Within PBE0-D3(BJ) on r²SCAN+rVV10 geometries, one HF molecule in vitreous GeO2 (at one cell's bottleneck, in a ring of 11 Ge and 11 O atoms, centred 2.02 Å from the nearest atom of the undisturbed glass, closest contact H to O 1.41 Å) (remark: not checked against measurements; a learned potential made the glass) is found to have a percolation barrier for permeation through the glass, measured from the free gas of 0.41 eV and a diffusion activation energy E_D (maximum along the most favourable pathway through the glass, measured from the most stable site) of 0.85 eV.
Si-Si bond breaking by HF in the presence of H3O⁺ in water for silicon modeled as a SiH2(OH)-SiH3 cluster (associative alternative to the most favorable pathway found, 1 M etchant as a preformed complex, 3 added explicit waters) was studied in ωB97M-V/SMD//B3LYP-D4 (remark: this method missed its lab check), where its Gibbs free energy of activation ΔG‡ at 25 °C for the greatest climb from the reactants or any previously reached minimum equals 105.5 kJ mol⁻¹.
Within RPBE-D3//r²SCAN+rVV10, CO on AlN(10-10) where each outermost Al holds one NH2 and each outermost N holds one H (coverage 1.08 × 10¹⁴ cm⁻², molecular state) (remark: not checked against measurements) is found to have an adsorption energy, defined as E(adsorbate/surface) − E(surface) − E(free adsorbate) of -0.18 eV.
Within optB88-vdW//rev-vdW-DF2, the reaction (Cp)* → cyclo[CCHCHCHCH]* + H* on Al-terminated Ni2Al3(10-11) (remark: the same calculation in rev-vdW-DF2 missed its lab check; a much lower path may exist) is found to have an intrinsic activation energy of the surface step, from the adsorbed reactant of 1.61 eV.
Pd at the Σ5 (310)[001] symmetric tilt grain boundary in bcc Mo (most stable site, one solute atom per 0.78 nm²) was studied in r2SCAN meta-GGA, where its distance from the Pd solute to the nearest Mo atom equals 2.61 Å, its Bader charge of solute Pd equals -0.80 e and its atomic volume of the Pd solute (Voronoi) equals 17.7 Å^3.
An ordered alloy with Ag on 1 of 16 Ru sites in Ru in P63/mmc (neutral Ru15Ag cell of symmetry P-6m2, in tension along [0001], other stresses relaxed) was studied in r2SCAN meta-GGA (remark: run without spin, though a magnetic state lies lower at the highest stress), where its transverse strain perpendicular to the loading direction and to [2-1-10] at 12.5% tensile strain equals -2.4 %, its transverse strain perpendicular to the loading direction and to [2-1-10] at 15% tensile strain equals -2.8 %, its transverse strain perpendicular to the loading direction and to [2-1-10] at 17.5% tensile strain equals -3.2 % and its transverse strain perpendicular to the loading direction and to [2-1-10] at 20% tensile strain equals -3.6 %.
interstitial O atom in the vicinity of the a-Al2O3/a-In3GaZn2O8 interface (on the amorphous Al2O3 side of interface 1 at 0.3 Å, 3 Al neighbours in the 0 state and 3 Al + 1 In in the -2 state) was studied in HSE06 hybrid DFT (remark: one site in one model), where its total spin moment in charge state -2 equals 0.00 Bohr magnetons, its nearest-neighbour distance of the O atom (O–Al), q = -2 equals 1.933 Å and its IAO charge of the O atom, charge state -2 equals -0.84 e.
A Zn atom (neighbours O at 1.93, 1.96 and 1.99 Å; H at 1.63 Å; nearest metal In at 3.12 Å; 1.63 Å from the defect) at an O vacancy holding two H (charge +2; as one H on metal and a hydroxyl; the missing O was bonded to 1 In, 1 Ga and 1 Zn; nearest metals Zn at 1.9 Å, Ga at 1.9 Å, In at 2.3 Å, Ga at 3.3 Å and In at 3.7 Å) in In-Ga-Zn oxide (amorphous, 3:2:1 metal atomic ratio) was studied in r²SCAN ΔSCF (remark: not checked against measurements; a learned potential made the glass; without the cell's charged background, about 0.2 eV higher per unit of positive charge), where its Zn 2p BE shift vs. mean Zn BE of the defect-free film equals 0.60 eV.